r2SCAN gives Ti2NbAl3 (space group P-3m1) an energy of formation of -0.31 eV per atom.
LDA+U gives a (010) slab of Mg5VO6 (space group C2/m, no. 12) (4.5 Å thick film) (remark: doubtful: it includes the strain energy of another functional's geometry) a surface energy of 2.54 J/m².
r2SCAN predicts that the point defect V(W)^{×} in WCo3Ni4 (space group I4/mmm, no. 139) (32-site supercell, all Δμ = 0 relative to the elemental phases) has a defect formation energy of 1.32 eV.
r2SCAN gives Ta5TiC5Si (space group Cm, no. 8) a density of states within about 0.4 eV of the Fermi level of 0.316 states/eV per atom.
LDA predicts that the point defect Sn(Ga) (next to 3 As and 1 P) in ordered Ga0.75Al0.25P0.25As0.75 (space group Pmm2, no. 25) (site fraction 1/12) (remark: doubtful: it includes the strain energy of another functional's geometry) has a substitution energy of 1.60 eV.
LDA gives the point defect V(Zn)^{×} (site 1 of 4) in ordered Mg0.125Zn0.875O (space group C2, no. 5) (32-site supercell, all Δμ = 0 relative to the elemental phases) (remark: doubtful: it includes the strain energy of another functional's geometry) a defect formation energy of 6.01 eV.
r2SCAN predicts that a (010) slab of Ag5Sn (space group Cmmm, no. 65) (6.0 Å thick film) has a mean distance to the nearest neighbour of 2.902 Å, a distance between the film's outermost nuclei of 3.933 Å and a shortest distance between two atoms of 2.902 Å.
mBEEF predicts that a neutral As vacancy in GaAl3N3As (space group P3m1) (32-atom cell, from the pure elements) (remark: doubtful: it includes the strain energy of another functional's geometry) has a defect formation energy of -0.35 eV.
HSE06+D3 predicts that a 2D form of TiSnPtS6 (space group R3, no. 146) (N = 4 layers) (remark: doubtful: the cells may differ in a second way, such as a distortion that only some of them made, so their differences needn't come from the stated change) has a calculated band gap of 1.69 eV.
r2SCAN gives the (100) surface of Ti3Ag (space group P4/nmm) (8.6 Å film) a work function of 3.47 eV.
r2SCAN gives the point defect P(O) (site 2 of 2) in Ba3Fe2O5Te (space group P4/mmm, no. 123) (site fraction 1/15) (remark: not the ground state) a lattice constant c of 12.29 Å, a mean distance from the doped site to its 2 nearest neighbours of 2.262 Å and a change in volume per atom of 4.240 %.
r2SCAN predicts that Ti5Ni3 (space group Im-3m, no. 229) has a bulk modulus of 150 GPa.